Calculated properties

Br5InRb4 in I4 / r2SCAN+rVV10 shifted to the HSE06 gap / optical absorption edge at 1 μm⁻¹ (direct transitions only) 3.92 eV / calculated absorption onset energy minus bandgap 0.02 eV / optical absorption edge at 10 μm⁻¹ (direct transitions only) 3.92 eV / direct absorption coefficient at 589 nm 0.00 per μm / limiting efficiency of a 0.5-micrometre-thick solar cell based on the direct absorption spectrum 0.1 %
TaCuSn2 in P4/nmm / r2SCAN / DOS(EF) (with SOC) 0.26 per eV per atom
Rb2Ir3S6 in C2/m / r2SCAN / heat of formation -0.8 eV atom⁻¹
Ag3F6Pd in P21/c / r2SCAN / bulk-to-shear modulus ratio 7.24 / longitudinal sound velocity 3.47 km/s / transverse elastic wave velocity vt 1.19 km/s / mean sound velocity vm 1.35 km/s / T_Debye 165 K / minimum lattice contribution to the thermal conductivity 0.55 W/(m·K)
Pd12CuB4 in Im-3 / r2SCAN / heat of formation -0.2 eV atom⁻¹
BiInRuO6 in P-31c, 99Ru Mössbauer spectrum / r2SCAN / chemical isomer shift of Ru relative to ruthenium metal 0.12 mm/s / Ru quadrupole interaction eQV_zz 0.02 mm/s / principal component of the electric field gradient at the ruthenium site 0.28 ×10²¹ V/m² / asymmetry parameter of the electric field gradient at Ru 0.00
CoGa5U in P4/mmm / r2SCAN / optical reflectivity R at 450 nm 57 % / optical reflectivity R at 550 nm 55 % / optical reflectivity R at 633 nm 55 % / optical reflectivity R at 650 nm 56 %
Os4P12Pu in Im-3 / r2SCAN / heat of formation -0.7 eV atom⁻¹
CMgMnY2 in P4/mmm / r2SCAN / imaginary part of the interband dielectric function at 0.5 eV 62 / imaginary part of the interband dielectric function at 0.75 eV 45 / imaginary part of the interband dielectric function at 1 eV 27 / imaginary part of the interband dielectric function at 1.25 eV 15 / imaginary part of the interband dielectric function at 1.5 eV 14 / imaginary part of the interband dielectric function at 2 eV 12
Co2IrRu in I-4m2 / r2SCAN / heat of formation 0.1 eV atom⁻¹
CuIn3Pt2Sc3 in P-62m / r2SCAN / NN Cu–In separation 2.63 Å / NN Pt–In separation 2.83 Å / NN Sc–Pt separation 2.87 Å
Cu2F8RbSn in P-1 / r2SCAN+U / magnitude of e²qQ/h at the Cu site 36.5 MHz / highest pure quadrupole resonance frequency of copper 20.7 MHz / principal component of the electric field gradient at the tin site -2.73 ×10²¹ V/m² / asymmetry parameter of the electric field gradient at Sn 0.65
AuBa6PtRh in P-31c / r2SCAN / Drude plasma energy ħΩ_p 1.95 eV / vF,rms 3.29 ×10⁵ m/s / ρλ 46.3 ×10⁻¹⁶ Ω m² / ωp,min 1.76 eV / largest intraband plasma frequency 2.04 eV / ρλ along the most favorable axis 44.2 ×10⁻¹⁶ Ω m²
Ca2Rh2In3Sn in Cm / r2SCAN / 3d-projected local density of states at the Fermi level per eV per calcium atom 0.28 / 4d-projected local density of states at the Fermi level per eV per rhodium atom 0.49 / 5s-projected local density of states at the Fermi level per eV per indium atom 0.059 / 5p-projected local density of states at the Fermi level per eV per indium atom 0.43 / 5s-projected local density of states at the Fermi level per eV per tin atom 0.051 / 5p-projected local density of states at the Fermi level per eV per tin atom 0.44
Ca2Ni2P in C2/c / r2SCAN / number of electrons in occupied 3d states per Ni atom 9.0 / DOS-weighted average of E − EF over occupied Ni 3d states -2.00 eV / number of electrons in occupied 3p states per P atom 4.4 / DOS-weighted average of E − EF over occupied P 3p states -4.28 eV
AuPd9Ta2 in P4/mmm / r2SCAN / average interband ε₂ between 800 and 2500 nm 30
Y2RuGa2 in C2/m / r2SCAN / CIELAB lightness L* 76 / CIE a* -1 / CIELAB b* (+ yellow, − blue) 6 / chroma (C*ab) 6
CaMg2 in P63/mmc / r2SCAN / K0 32 GPa; vs measured: bulk modulus 31.4 GPa (Voigt average from measured stiffnesses)
Sr8Mg3FeMo4O24 in C2/m / r2SCAN+U / conduction-band effective mass 1.60 mₑ
HfLi2Rb2Te4 in C222 / r2SCAN + spin-orbit coupling / valence-band spin splitting 0.00 meV / VB spin-splitting coefficient α 0.07 eV Å / conduction-band spin splitting 0.00 meV / k-linear conduction-band spin-splitting coefficient 0.08 eV Å
Ca7CrN6 in Pbcn / r2SCAN / energy above the convex hull 36 meV atom⁻¹ / E_coh per atom 4.36 eV atom⁻¹ / ρ_calc 3.18 g/cm^3
CaMg6Zn6 in Immm / r2SCAN / imaginary part of the interband dielectric function at 3 eV 7.4 / imaginary part of the interband dielectric function at 5 eV 2.1
AlLaMnNi3 in P-6m2 / r2SCAN / Drude plasma energy ħΩ_p 4.09 eV / vF,rms 4.28 ×10⁵ m/s / ρλ 13.5 ×10⁻¹⁶ Ω m² / ωp,min 3.17 eV / largest intraband plasma frequency 5.48 eV / ρλ along the most favorable axis 7.39 ×10⁻¹⁶ Ω m²
Al4SnSr2Zn3 in P-4m2 / r2SCAN / optical reflectivity R at 450 nm 61 % / optical reflectivity R at 550 nm 57 % / optical reflectivity R at 633 nm 59 % / optical reflectivity R at 650 nm 58 %
C11H13N5O4S in P-1 / HSE06 / calculated min. direct gap 4.00 eV / calculated band gap in the presence of spin-orbit coupling 3.96 eV
CoGe2Hf in P4/nmm / r2SCAN / DOS(EF) (with SOC) 0.40 per eV per atom
Ba2In7Sn in P-4m2 / r2SCAN / mean Bader charge on barium atoms 1.29 e / mean Bader charge on indium atoms -0.30 e / mean Bader charge on tin atoms -0.46 e
Al2CuLaZn in Imm2 / r2SCAN / imaginary part of the interband dielectric function at 3 eV 13 / imaginary part of the interband dielectric function at 5 eV 8.6
CaCu6Sb4 in P-6 / r2SCAN / reflectance dip wavelength 480 nm / R_min at the reflectivity dip 50 %
MnSn in P6/mmm / r2SCAN / K0 63 GPa
Br6Fr2HoLi in Fm-3m / r2SCAN+rVV10 / energy spacing of the two uppermost valence bands 0.00 eV
SrAg6Zn6 in Immm / r2SCAN / bare intraband plasma frequency ħω_p 6.03 eV / minimum Drude plasma frequency over polarization directions 5.86 eV / lowest plasmon excitation energy 8.42 eV / −ε1/ε2 at 633 nm 1.5 / solar energy absorption of an opaque layer 21 % / T_vis of a 10 nm film 30 %